First-principles data

r²SCAN+rVV10 with HSE06 band edges predicts that Fm-3m LiF(100) on I4/mmm K2MgH4(001) has a valence band discontinuity ΔE_v (positive if higher in the film) of -4.59 eV and a conduction band discontinuity ΔE_c (positive if higher in the film) of 2.65 eV. r²SCAN+rVV10 with HSE06 band edges predicts that Cu3TaTe4(110)/cubic C(110) has a valence band discontinuity ΔE_v (positive if higher in the film) of 1.19 eV and a conduction band discontinuity ΔE_c (positive if higher in the film) of -2.48 eV. r²SCAN+rVV10 with HSE06 band edges predicts that SiO2(100) [P41212]/SrGd2O4(001) (remark: 4f levels left out) has a valence band discontinuity ΔE_v (positive if higher in the film) of -1.10 eV and a conduction band discontinuity ΔE_c (positive if higher in the film) of 1.37 eV. r²SCAN+rVV10 with HSE06 band edges gives Xe(110)/CuInO2(01-12) a valence band discontinuity ΔE_v (positive if higher in the film) of -2.85 eV and a conduction band discontinuity ΔE_c (positive if higher in the film) of 2.43 eV. r²SCAN+rVV10 with HSE06 band edges predicts that TeO3(10-11)/Ca4Sb2O(001) has a valence band discontinuity ΔE_v (positive if higher in the film) of -3.10 eV and a conduction band discontinuity ΔE_c (positive if higher in the film) of -1.32 eV. r²SCAN+rVV10 with HSE06 band edges predicts that CaI2(0001)/CaCd2Sb2(0001) has a valence band discontinuity ΔE_v (positive if higher in the film) of -3.69 eV and a conduction band discontinuity ΔE_c (positive if higher in the film) of 0.00699 eV. r²SCAN+rVV10 with HSE06 band edges predicts that SiC(110) [F-43m]/AlP(110) has a valence band discontinuity ΔE_v (positive if higher in the film) of -0.311 eV and a conduction band discontinuity ΔE_c (positive if higher in the film) of -0.352 eV. r²SCAN+rVV10 with HSE06 band edges predicts that BaSe(100)/CdTe(110), fit 2 has a valence band discontinuity ΔE_v (positive if higher in the film) of -0.612 eV and a conduction band discontinuity ΔE_c (positive if higher in the film) of 0.764 eV. r²SCAN+rVV10 with HSE06 band edges predicts that BeAl2O4(101)/ScAl3N4(010) [wurtzite (11-20)] has a valence band discontinuity ΔE_v (positive if higher in the film) of -1.39 eV and a conduction band discontinuity ΔE_c (positive if higher in the film) of 1.97 eV. r²SCAN+rVV10 with HSE06 band edges gives P3221 SiO2(01-11) on P3121 AlAsO4(01-12) a valence band discontinuity ΔE_v (positive if higher in the film) of 0.326 eV and a conduction band discontinuity ΔE_c (positive if higher in the film) of 1.96 eV. r²SCAN+rVV10 with HSE06 band edges predicts that CuInSe2(101)/RbNdO2(10-14) (remark: 4f levels left out) has a valence band discontinuity ΔE_v (positive if higher in the film) of 0.752 eV and a conduction band discontinuity ΔE_c (positive if higher in the film) of -3.30 eV. r²SCAN+rVV10 with HSE06 band edges predicts that P42/mnm MgF2(100) on F-43m BN(110) has a valence band discontinuity ΔE_v (positive if higher in the film) of -5.41 eV and a conduction band discontinuity ΔE_c (positive if higher in the film) of -1.57 eV. r²SCAN+rVV10 with HSE06 band edges predicts that BeF2(10-10)/MgTe(10-10) has a valence band discontinuity ΔE_v (positive if higher in the film) of -6.69 eV and a conduction band discontinuity ΔE_c (positive if higher in the film) of 1.26 eV. r²SCAN+rVV10 with HSE06 band edges predicts that NaBr(100)/orthorhombic perovskite BaTiO3(100), fit 3 has a valence band discontinuity ΔE_v (positive if higher in the film) of 0.702 eV and a conduction band discontinuity ΔE_c (positive if higher in the film) of 2.52 eV. r²SCAN+rVV10 with HSE06 band edges gives AlF3(11-20)/monoclinic HfO2(10-1) a valence band discontinuity ΔE_v (positive if higher in the film) of -4.31 eV and a conduction band discontinuity ΔE_c (positive if higher in the film) of 0.771 eV. r²SCAN+rVV10 with HSE06 band edges predicts that rhombohedral LaAlO3(10-14)/NdGaO3(100) (remark: 4f levels left out) has a valence band discontinuity ΔE_v (positive if higher in the film) of 0.271 eV and a conduction band discontinuity ΔE_c (positive if higher in the film) of -0.160 eV. r²SCAN+rVV10 with HSE06 band edges predicts that Pm-3m KMgF3(110) on Pnma Sr3SiO(100) has a valence band discontinuity ΔE_v (positive if higher in the film) of -8.56 eV and a conduction band discontinuity ΔE_c (positive if higher in the film) of 0.556 eV. r²SCAN+rVV10 with HSE06 band edges gives Fm-3m PbF2(110) on R-3m LiRhO2(10-14) a valence band discontinuity ΔE_v (positive if higher in the film) of -2.12 eV and a conduction band discontinuity ΔE_c (positive if higher in the film) of -0.0692 eV. r²SCAN+rVV10 with HSE06 band edges predicts that Fm-3m NaBr(100) on I-42m Ag2ZnSnS4(110) has a valence band discontinuity ΔE_v (positive if higher in the film) of -1.37 eV and a conduction band discontinuity ΔE_c (positive if higher in the film) of 2.64 eV. r²SCAN+rVV10 with HSE06 band edges predicts that P-4m2 AlGaAs2(100) [zincblende (110)] on P-4m2 Ga2AsP(100) [zincblende (110)] has a valence band discontinuity ΔE_v (positive if higher in the film) of -0.0364 eV and a conduction band discontinuity ΔE_c (positive if higher in the film) of -0.0462 eV. r²SCAN+rVV10 with HSE06 band edges gives F-43m CdS(110) on Pca21 PtGeSe(010), fit 2 a valence band discontinuity ΔE_v (positive if higher in the film) of -1.17 eV and a conduction band discontinuity ΔE_c (positive if higher in the film) of 0.0462 eV. r²SCAN+rVV10 with HSE06 band edges predicts that Fm-3m BaF2(110) on F-43m SiC(110) has a valence band discontinuity ΔE_v (positive if higher in the film) of -3.73 eV and a conduction band discontinuity ΔE_c (positive if higher in the film) of 2.88 eV. r²SCAN+rVV10 with HSE06 band edges gives HfS2(0001)/CdTe(110) a valence band discontinuity ΔE_v (positive if higher in the film) of -1.25 eV and a conduction band discontinuity ΔE_c (positive if higher in the film) of -0.699 eV. r²SCAN+rVV10 with HSE06 band edges gives Fm-3m LiF(100) on P63/mmc WS2(0001), fit 2 a valence band discontinuity ΔE_v (positive if higher in the film) of -3.91 eV and a conduction band discontinuity ΔE_c (positive if higher in the film) of 6.43 eV. r²SCAN+rVV10 with HSE06 band edges gives Cm ScAl3N4(010) [wurtzite (11-20)] on P63mc ZnO(11-20) a valence band discontinuity ΔE_v (positive if higher in the film) of 0.278 eV and a conduction band discontinuity ΔE_c (positive if higher in the film) of 2.80 eV. r²SCAN+rVV10 with HSE06 band edges predicts that SnS2(0001)/BaGeO3(001) has a valence band discontinuity ΔE_v (positive if higher in the film) of -0.359 eV and a conduction band discontinuity ΔE_c (positive if higher in the film) of -3.58 eV. r²SCAN+rVV10 with HSE06 band edges gives orthorhombic perovskite BaTiO3(010)/SiGe(110) a valence band discontinuity ΔE_v (positive if higher in the film) of -3.33 eV and a conduction band discontinuity ΔE_c (positive if higher in the film) of -0.828 eV. r²SCAN+rVV10 with HSE06 band edges gives KZnF3(110)/Sr2Nb2O7(010) a valence band discontinuity ΔE_v (positive if higher in the film) of -1.56 eV and a conduction band discontinuity ΔE_c (positive if higher in the film) of 0.766 eV. r²SCAN+rVV10 with HSE06 band edges predicts that hexagonal BN(0001)/AlP(110) has a valence band discontinuity ΔE_v (positive if higher in the film) of -0.840 eV and a conduction band discontinuity ΔE_c (positive if higher in the film) of 2.41 eV. r²SCAN+rVV10 with HSE06 band edges predicts that BaF2(111)/Xe(111) has a valence band discontinuity ΔE_v (positive if higher in the film) of -0.886 eV and a conduction band discontinuity ΔE_c (positive if higher in the film) of 0.979 eV. r²SCAN+rVV10 with HSE06 band edges predicts that PbF2(111)/Bi2Te2Se(0001) has a valence band discontinuity ΔE_v (positive if higher in the film) of -1.88 eV and a conduction band discontinuity ΔE_c (positive if higher in the film) of 3.25 eV. r²SCAN+rVV10 with HSE06 band edges gives ZnGeN2(010)/InGaN2(010) [wurtzite (10-10)] a valence band discontinuity ΔE_v (positive if higher in the film) of 0.0412 eV and a conduction band discontinuity ΔE_c (positive if higher in the film) of 1.71 eV.